Computed values

At the RPBE//rev-vdW-DF2 level, cleavage of chlorine from surface-bound SiHCl<sub>2</sub>, with SiHCl and Cl both staying adsorbed, on Mo<sub>3</sub>Si(110) terminated by silicon (remark: not checked against measurements) shows an energy of reaction with all species adsorbed separately of 0.07 eV.
At the PBEsol level, AuGa in Pnma, No. 62 (at the r2SCAN equilibrium geometry, lattice constants ordered b < a < c) shows a ballistic conductance per unit area across the (111) plane of 0.573 ×10¹⁵ S/m².
According to r2SCAN, the 90 O atoms in amorphous indium gallium zinc oxide with an atomic ratio of In:Ga:Zn = 1:1:2 (sample 5, generated by quenching, no defect introduced) (remark: such values missed their lab check; a learned potential made the glass) has a mean absolute ¹⁷O quadrupolar coupling constant C_Q over all sites of 3.67 MHz, a ⟨abs(C_Q)⟩ of ¹⁷O over the 42 sites with 3 metal–O bonds each of 4.86 MHz and a ⟨abs(C_Q)⟩ of ¹⁷O over the 48 sites with 4 metal–O bonds each of 2.62 MHz.
At the rev-vdW-DF2 level, B replacing one Si atom in the outermost atomic layer of the Si-terminated (112) surface of tetragonal WSi<sub>2</sub> (B moves off-site on relaxation) shows a signed vertical distance of B above the clean slab's top atoms of -1.03 Å, a B offset from the lattice site of 1.49 Å, a nearest-neighbor B–Si distance of 1.98 Å, a q<sub>Bader</sub>(B) of -1.56 e and a maximal displacement magnitude among host atoms of 0.33 Å.